Simulation summary

* thermal ALD of Mo2N on Mo/N-terminated β-Mo2N(001) from Mo((CH3)3CN)2(N(CH3)2)2, then N2H4, doses: 10 Pa for 2 s then 100 Pa for 10 s, with 5 s purges: a mean-field microkinetic model on optB88-vdW//rev-vdW-DF2 (worse than guessing on published processes) (remark: this model missed its lab check; the model lacks some of a nitride's states, so a lack of growth may be false; the model has no sink for the precursor's carbon, so any that stays limits growth; saturation is unsure, as dense layers rebuild the surface; no growth of Mo2N; that may be false, as this functional puts deposition too far uphill) net Mo deposition per ALD cycle at 400 °C 0.10 atoms/nm², net N deposition per ALD cycle at 400 °C 0.10 atoms/nm²
* thermal Mo(CO)6/Si2Cl6/H2 ALD of MoSi2 on tetragonal MoSi2(110) with Mo/Si termination, doses: 10 Pa for 2 s then 100 Pa for 10 s then 100 Pa for 10 s, with 5 s purges: a mean-field microkinetic model on RPBE//rev-vdW-DF2 (worse than guessing on published processes) (remark: this model missed its lab check; growth from the precursor alone may be false; the model has no sink for the precursor's carbon, so any that stays limits growth; some by-products' volatility is assumed; no growth of MoSi2; that may be false, as this functional puts deposition too far uphill) net Mo deposition per ALD cycle at 100 °C 0.00 atoms/nm², net Si deposition per ALD cycle at 100 °C 0.00 atoms/nm², net Mo deposition per ALD cycle at 200 °C 0.00 atoms/nm², net Si deposition per ALD cycle at 200 °C 0.00 atoms/nm², net Mo deposition per ALD cycle at 300 °C 0.00 atoms/nm², net Si deposition per ALD cycle at 300 °C 0.00 atoms/nm²
* Mo thermal ALD on Mo(111) (precursor: Mo(C5H5)(CO)2(NO), reactant: HCOOH), doses: 10 Pa for 2 s then 100 Pa for 10 s, with 5 s purges: a mean-field microkinetic model on optB88-vdW//rev-vdW-DF2 (worse than guessing on published processes) (remark: this model missed its lab check; the precursor already loosens a ligand as it lands; the model has no sink for the precursor's carbon, so any that stays limits growth; saturation is unsure, as dense layers rebuild the surface; self-limited growth, with solid MoC favoured) net Mo deposition per ALD cycle at 300 °C 1.3 atoms/nm², net Mo deposition per ALD cycle at 400 °C 1.3 atoms/nm²
* thermal-mode ALD of Mo<sub>3</sub>Si, step 1 Mo(C<sub>6</sub>H<sub>6</sub>)<sub>2</sub>, step 2 SiH<sub>2</sub>Cl<sub>2</sub>, on the Si-terminated Mo<sub>3</sub>Si(110) growth surface, doses: 10 Pa for 2 s then 100 Pa for 10 s, with 5 s purges: a mean-field microkinetic model on r2SCAN+rVV10//rev-vdW-DF2 (worse than guessing on published processes) (remark: this model missed its lab check; the model has no sink for the precursor's carbon, so any that stays limits growth; some by-products' volatility is assumed; no growth of Mo3Si; that may be false, as this functional puts deposition too far uphill; the lack of growth may be false, as a ligand can't leave in the model) net Mo deposition per ALD cycle at 100 °C 0.00 atoms/nm², net Si deposition per ALD cycle at 100 °C 0.00 atoms/nm²